Compound & Space group & Case & Method & Remark & Result \\
\hline
(101)-oriented alpha-cristobalite SiO$_{2}$ with 4.9 Q3 Si-OH surface sites per nm² & - & band of the C-H stretch of CH bonded to two C and Ru (5 modes per cell) at the reacting site before the step O-Ru(C5H5)* + H2O + H2O → O-Ru(OH)* + CpH + H2O (earlier: RuCp2 binds at O-H and loses Cp as CpH), 1.6 nm² supercell & r²SCAN+rVV10 & - & mean internuclear distance r of the bonds taking part in the stretch 1.081 Å; Cartesian harmonic force constant k coupling the two atoms along their bond 33.7 eV/Å² \\
hexagonal GaN & P6$_{3}$mc & recoiling Ga atom, wurtzite lattice, 4 N nearest neighbours, simulation cell of 192 atoms at 0 K, initial velocity at roughly 3° to [10-10] and 59° to the direction towards a bonded neighbour, along a line passing 0.6 Å from the N atom 3.7 Å in front, a single 51.4 eV recoil event & r²SCAN molecular dynamics & - & residual Ga vacancy count 1; residual N vacancy count 0.00; total number of atoms left in interstitial, off-lattice or antisite positions 3; N$_{repl}$ (same-species replacements) 0.00; final distance of the primary recoil atom from its original lattice site 4.0 Å \\
reaction Ni(tmeda)(CH3)Cl* + H* → Ni(tmeda)Cl* + CH4* on Al-terminated Ni2Al3(10-11) & - & tmeda: tetramethylethylenediamine & harmonic transition-state theory on RPBE//rev-vdW-DF2 & a bond is so stretched that an adsorbate may be little more than its pieces; the barrier may be far too high, as the path may not begin at the reactant's lowest pose; only an estimate, as no saddle converged; further bonds break past the saddle & lg(k$_{f}$/s⁻¹) at 200 °C, site-normalised, unit coverages -10.7; lg(k$_{f}$/s⁻¹) at 300 °C, site-normalised, unit coverages -6.4; lg(k$_{f}$/s⁻¹) at 400 °C, site-normalised, unit coverages -3.3 \\
zircon-type ZrSiO$_{4}$ & - & N substitutional on O (N$_{O}$) & r²SCAN with HSE06 band edges & a further charge may be stable; the carriers may be the host's own; a charge may not be stable; this method missed its lab check & maximum stable charge state, q$_{max}$ 5 e \\
Te-substituted InN (P63mc, N-site dopant fraction 2.78%, dopant density 8.9×10²⁰ cm⁻³) & - & non-SOC calculation, ordered array of neutral impurities, host at its undoped r2SCAN lattice constants & r²SCAN & the same calculation in HSE06 missed its lab check & cc component of the optical mass tensor for undoped host bands rigidly filled to the same electron density 0.402 mₑ; optical effective mass for E ⊥ c (pure host, rigid bands, equal electron count) 0.440 mₑ \\
bare tetragonal W2N(001), of the β-Mo2N type & - & ordered monolayer of the amine C18H39N (R-NH2 → RNH2*, R = octadecyl), 3.64 molecules per nm², 2 per cell & BEEF-vdW on rev-vdW-DF2 geometries & not checked against measurements; the uncoated surface has a lower, rebuilt form & ΔE$_{rxn}$ per molecule (vs uncoated surface + gas, negative if favourable) -2.05 eV \\
cubic W & Im-3m & Ir diffusion via vacancies, substituting for W, as a complex with a vacant W site & PBEsol on r²SCAN geometries & not checked against measurements & activation energy for migration in three dimensions 1.67 eV; highest saddle-point energy for solute jumps, relative to the most stable solute–vacancy pair 1.16 eV; solute–vacancy binding enthalpy at 0 K (positive when the pair is bound) 0.72 eV \\
the gas-phase dissociation LaCl2(NEt2)⁻ → LaCl2⁻ + NEt2 & - & - & ωB97M-V//ωB97X-D3(BJ) & not checked against measurements & dissociation energy at 0 K 3.37 eV \\
AlClI$_{3}$ on Al-terminated NiAl(100) & - & - & rev-vdW-DF2 & this method missed its lab check; an adsorbate has partly split; some starts fell apart, so it may be short-lived & E$_{form}$ using solid Al and HCl, HI and H$_{2}$ gases as references -7.95 eV \\
splitting of surface-bound Mo(NH$_{3}$)I$_{4}$ into surface-bound Mo(NH$_{3}$)I$_{3}$ and one iodine adatom on the (001) face of beta-Mo$_{2}$N terminated by molybdenum and nitrogen & - & - & harmonic transition-state theory on RPBE//rev-vdW-DF2 & close to its periodic image, so may depend on the cell's size; no saddle, as the path falls straight to the products; a reactant or product has no intact minimum; further bonds break past the saddle & log10 of the reverse rate coefficient in s⁻¹ per surface site at 300 °C, for unit coverages of the reacting species 13.1 \\
a-Ga-Zn-O (Ga:Zn = 1:1) containing an O_i defect & - & - & HSE & a learned potential made the glass; not checked against measurements; a lower hop is often missed & standard deviation over sites of the lowest single-hop barrier (charge -2, the spare oxide ion moves on) 0.37 eV \\
sphalerite (ZnS) & - & Er substitutional on Zn (Er$_{Zn}$) & HSE06 + a hydrogenic model with r²SCAN's band mass & the host's gap may be too narrow; this method missed its lab check; 4f levels left out & (+/0) level relative to the valence band maximum 3.34 eV; (+/0) level's depth below the conduction band minimum 0.04 eV \\